DFT results

| Crystal | Case | Theory | Shortest C-Mo distance [Å] | Bader charge of the C solute [e] | Expansion normal to the boundary, relative to the clean one [Å] |
|---|---|---|---|---|---|
| C at a symmetric tilt GB (Σ11, GB plane (113), rotation axis [1$\bar{1}$0]) in Mo (bcc) | at interstitial sites, 1.01 atoms nm⁻² of solute | r²SCAN | 2.12 | -1.55 | 0.02 |